We ran LDA on MoRu [Pm-3m] and found that its total magnetic moment per atom is 0.00 Bohr magnetons per atom.
When IrNaS2 [P63/mmc, #194] is calculated with PET-OMAD-S (machine-learned potential), the ΔEf is -0.73 eV per atom.
When MgHgSn2AsP3 [P1] is calculated with MACE-MPA-0 (machine-learned potential), the bulk modulus B0 is 61 GPa.
When aluminum monoxycarbide [R-3m, #166] (+1% biaxial strain in the (11-20) plane) is calculated with r2SCAN, the elastic strain energy is 2.685 meV atom⁻¹ and the avg. in-plane stress (+ = tension) is 4.265 GPa.
When SrGe2Te3 [P-3m1] is calculated with PBEsol, the ΔEf is -0.56 eV per atom.
When ordered Cd0.25Hg0.75S [P-43m, #215] is calculated with HSE06, the ΔEf is -0.38 eV per atom.
We ran r2SCAN on Cu3Nb2 [Immm, #71] and found that its cell volume per atom is 14.2 Å3/atom.
We ran r2SCAN on SrP3 [C2/m] and found that its softest optical mode frequency at q = 0 (negative if unstable) is 77.75 cm⁻¹.
We ran PBEsol on ordered In0.25Ga0.75As0.25Sb0.75 [R3m, #160] and found that its bulk modulus B0 is 51 GPa.
We ran Stillinger-Weber (force field) on ordered HgSe0.8Te0.2 [R3m, #160] and found that its cell volume per atom is 29.2 Å3/atom.
We ran PBEsol on AgAlInLa [F-43m, #216] and found that its G_Hill is 16.44 GPa, its E_VRH is 45.63 GPa, its stiffness matrix element C11 is 90.47 GPa, its stiffness matrix element C12 is 55.99 GPa, its stiffness matrix element C44 is 15.93 GPa and its isotropic Poisson ratio (VRH) is 0.387.
When Al2As4MgSn [I-42m, #121] is calculated with PET-MAD-S 1.6 (machine-learned potential), the bulk modulus B0 is 59 GPa.
When NiGeO3 [R-3] is calculated with RPA@r2SCAN, the ΔEf is -1.59 eV per atom.
We ran r2SCAN on BaMnO6W [P312, #149] and found that its cell volume per atom is 14.4 Å3/atom.
We ran PET-OMAD-S (machine-learned potential) on Na2CdSiS2Se2 [Fmm2] (remark: without LO-TO splitting) and found that its ω_max(Γ) is 488 cm⁻¹.
In the lab, unstrained SnS2 (CdI2 type, P-3m1) shows a smallest direct gap of 2.88 eV (single crystal, forbidden direct transitions, optical absorption). We ran r2SCAN+rVV10 on 4H-SnS2 [P63mc] (-1.2% uniaxial strain along [11-20]) and found that its theoretical Eg (direct) is 1.860 eV.
When Si2YZn2 [C2/m, #12] is calculated with PBEsol, the Zn-site bond length averaged over the 8 nearest neighbours is 2.649 angstrom.
When Ag2BaIn2Mg [P-3m1, #164] is calculated with r2SCAN, the bulk resistivity at room temperature is 22.1 μΩ-cm.
We ran PBEsol on RuAl2 [Fddd] (+0.75% uniaxial strain along [010]) and found that its cell volume per atom is 13.8 Å3/atom.
When HfSn2SSe5 [P3m1] is calculated with rVV10 (remark: without LO-TO splitting), the ω_max(Γ) is 295 cm⁻¹.
We ran evGW0@r2SCAN on GePb2Se2Te [P3m1, #156] and found that its theoretical Eg (direct) is 0.941 eV.
We ran r2SCAN on Cu3S2TaTe2 [Cmm2, #35] and found that its ΔEf is -0.53 eV per atom.
We ran HSE06 on Al3LaPd2 [P6/mmm, #191] (remark: doubtful: it includes the strain energy of another functional's geometry) and found that its ΔEf is -1.00 eV per atom.
We ran HSE06+BSE on SnGeS4 [I-4] (+4.5% biaxial strain in the (100) plane, other dimensions held) and found that its binding energy Eb of the lowest-energy direct exciton is 0.522 eV, its lowest bright exciton energy is 2.821 eV and its refractive index at 589 nm including excitonic effects is 2.562.